a Si vacancy near the interface of SiO2 on 4H-SiC(1-100), 3.8 Å into the 4H-SiC from interface 2, at a site bonded to 4 C
functional: TASK
remark: one site in one model; the same calculation in HSE06 missed its lab check
defect level (-2/-3) above E_V of 4H-SiC: 2.53 eV